[HSE06] CsRbThSnS4 [P2/m]: mass per unit volume = 4.710 g/cm3, average nearest-neighbor distance ⟨dNN⟩ = 2.967 Å, a-axis length = 7.448 Å, lattice parameter b = 4.246 Å, length of lattice vector c = 8.119 Å, interaxial angle β in the conventional cell = 106.8 degrees
[r²SCAN] Cs3RbTe4 [Pm]: mass per unit volume = 4.617 g/cm3, average nearest-neighbor distance ⟨dNN⟩ = 3.297 Å, a-axis length = 6.162 Å, lattice parameter b = 5.019 Å, length of lattice vector c = 11.57 Å, interaxial angle β in the conventional cell = 90.91 degrees
[PBEsol] Ag2HgSnSTe3 [Cm], at 8 GPa: mass per unit volume = 8.178 g/cm3, average nearest-neighbor distance ⟨dNN⟩ = 2.539 Å, distance from sulfur to the closest atom in its first coordination shell = 2.409 Å, longest center-to-vertex distance in the S coordination polyhedron = 3.004 Å, relative volume change = -20.52 %
[r²SCAN] La-Ag-Al compound LaAg2Al3 [P6/mmm]: mass per unit volume = 6.097 g/cm3, average nearest-neighbor distance ⟨dNN⟩ = 2.804 Å, a-axis length = 5.598 Å, length of lattice vector c = 4.371 Å, mean distance between the silver site and the 6 closest atoms = 2.718 Å
[r2SCAN+D3(BJ)] PF3 (phosphorus trifluoride) [Ama2], at 1.5 GPa: mass per unit volume = 2.436 g/cm3, average nearest-neighbor distance ⟨dNN⟩ = 1.581 Å, distance from phosphorus to the closest atom in its first coordination shell = 1.580 Å, longest center-to-vertex distance in the P coordination polyhedron = 1.584 Å
[r2SCAN+D3(BJ)] Sn2ZrSe5Te [Cm]: mass per unit volume = 5.734 g/cm3, average nearest-neighbor distance ⟨dNN⟩ = 2.718 Å, a-axis length = 14.24 Å, lattice parameter b = 3.854 Å, length of lattice vector c = 9.327 Å, interaxial angle β in the conventional cell = 105.6 degrees
[r²SCAN] RbPt2Se3 [R-3m]: mass per unit volume = 7.264 g/cm3, average nearest-neighbor distance ⟨dNN⟩ = 2.633 Å, a-axis length = 7.431 Å, length of lattice vector c = 20.44 Å, mean distance between the rubidium site and the 19 closest atoms = 4.012 Å
[r²SCAN] Li4Br2IClF4 [Amm2]: mass per unit volume = 3.260 g/cm3, average nearest-neighbor distance ⟨dNN⟩ = 2.033 Å, length of lattice vector c = 22.34 Å, mean distance between the lithium site and the 5 closest atoms = 2.155 Å
[r²SCAN] Ti-Ru-Ag compound Ti3RuAg4 [P4/mmm]: mass per unit volume = 8.633 g/cm3, average nearest-neighbor distance ⟨dNN⟩ = 2.748 Å, a-axis length = 3.224 Å, length of lattice vector c = 12.51 Å, mean distance between the silver site and the 14 closest atoms = 2.969 Å
[r²SCAN] zirconium vanadium boride Zr2VB4 [Immm]: mass per unit volume = 5.946 g/cm3, average nearest-neighbor distance ⟨dNN⟩ = 2.039 Å, a-axis length = 3.122 Å, lattice parameter b = 3.353 Å, length of lattice vector c = 14.76 Å, mean distance between the zirconium site and the 7 closest atoms = 2.546 Å
[r²SCAN] NbMoSi [Ima2]: mass per unit volume = 7.827 g/cm3, average nearest-neighbor distance ⟨dNN⟩ = 2.568 Å, a-axis length = 5.046 Å, lattice parameter b = 6.045 Å, length of lattice vector c = 6.036 Å, mean distance between the niobium site and the 15 closest atoms = 2.975 Å
[PBEsol] LaRhSi [P4/nmm]: mass per unit volume = 7.331 g/cm3, average nearest-neighbor distance ⟨dNN⟩ = 2.644 Å, a-axis length = 4.073 Å, length of lattice vector c = 7.369 Å, mean distance between the lanthanum site and the 14 closest atoms = 3.407 Å
[r²SCAN] SrPtGe2Si [I4mm]: mass per unit volume = 7.632 g/cm3, average nearest-neighbor distance ⟨dNN⟩ = 2.621 Å, a-axis length = 4.471 Å, length of lattice vector c = 9.929 Å, mean distance between the platinum site and the 5 closest atoms = 2.498 Å
[r²SCAN] Ca2PdAgP2 [P-6m2]: mass per unit volume = 4.837 g/cm3, average nearest-neighbor distance ⟨dNN⟩ = 2.645 Å, a-axis length = 4.176 Å, length of lattice vector c = 8.101 Å, mean distance between the silver site and the 3 closest atoms = 2.411 Å
[r²SCAN] NaAlS2 [I-42d]: mass per unit volume = 2.103 g/cm3, average nearest-neighbor distance ⟨dNN⟩ = 2.387 Å, a-axis length = 6.280 Å, length of lattice vector c = 9.136 Å, mean distance between the sodium site and the 4 closest atoms = 2.781 Å
[r²SCAN] sodium aluminum selenide NaAlSe2 [R3m]: mass per unit volume = 4.085 g/cm3, average nearest-neighbor distance ⟨dNN⟩ = 2.682 Å, a-axis length = 3.735 Å, length of lattice vector c = 20.99 Å, mean distance between the aluminum site and the 6 closest atoms = 2.577 Å
[r²SCAN] L21 TiCo2Al, -1% uniaxial strain along [110]: mass per unit volume = 6.598 g/cm3, average nearest-neighbor distance ⟨dNN⟩ = 2.497 Å, distance from cobalt to the closest atom in its first coordination shell = 2.497 Å, longest center-to-vertex distance in the Co coordination polyhedron = 2.516 Å, mean strain normal to the load axis = 0.236 %
[HSE06] GaVO4 [C2/m]: mass per unit volume = 4.500 g/cm3, average nearest-neighbor distance ⟨dNN⟩ = 1.757 Å, a-axis length = 11.97 Å, lattice parameter b = 3.598 Å, length of lattice vector c = 6.631 Å, interaxial angle β in the conventional cell = 107.3 degrees
[r²SCAN] molybdenum zirconium nitride MoZr2N [Immm]: mass per unit volume = 7.250 g/cm3, average nearest-neighbor distance ⟨dNN⟩ = 2.137 Å, a-axis length = 3.341 Å, lattice parameter b = 3.984 Å, length of lattice vector c = 10.06 Å, mean distance between the molybdenum site and the 2 closest atoms = 1.992 Å
[r²SCAN] ScAgTe2 [P3m1]: mass per unit volume = 5.784 g/cm3, average nearest-neighbor distance ⟨dNN⟩ = 2.797 Å, a-axis length = 4.271 Å, length of lattice vector c = 7.416 Å, average distance from the Te site to its first coordination shell = 2.903 Å
[r²SCAN] Ba2Sr4Se3Te3 [C2/m]: mass per unit volume = 4.756 g/cm3, average nearest-neighbor distance ⟨dNN⟩ = 3.223 Å, a-axis length = 8.102 Å, lattice parameter b = 14.02 Å, length of lattice vector c = 8.128 Å, interaxial angle β in the conventional cell = 109.7 degrees
[r2SCAN+rVV10] hafnium zirconium tin sulfide HfZrSnS6 [Cm]: mass per unit volume = 4.669 g/cm3, average nearest-neighbor distance ⟨dNN⟩ = 2.532 Å, a-axis length = 13.39 Å, lattice parameter b = 3.648 Å, length of lattice vector c = 8.749 Å, interaxial angle β in the conventional cell = 104.9 degrees
[r²SCAN] mercury silver indium selenide Hg2AgInSe4 [I-42m]: mass per unit volume = 6.770 g/cm3, average nearest-neighbor distance ⟨dNN⟩ = 2.634 Å, a-axis length = 6.167 Å, length of lattice vector c = 12.12 Å, mean distance between the mercury site and the 4 closest atoms = 2.681 Å
[r²SCAN] rock-salt zirconium nitride, -0.8% biaxial strain in the (110) plane: mass per unit volume = 7.318 g/cm3, average nearest-neighbor distance ⟨dNN⟩ = 2.275 Å, distance from nitrogen to the closest atom in its first coordination shell = 2.275 Å, longest center-to-vertex distance in the N coordination polyhedron = 2.291 Å, out-of-plane strain normal to (110) = 0.615 %; vs experiment: unstrained ZrN (cubic, Fm-3m): density = 7.09 g/cm³ (298 K)